First-principles data

We ran DFT (PBE) on Cd4Be3SeTe6 (space group R3m) and found that its me* is 0.13 m0.
When tetragonal Ga4AlN5 (space group No. 82) is calculated with DFT (PBE), the me* is 0.20 m0.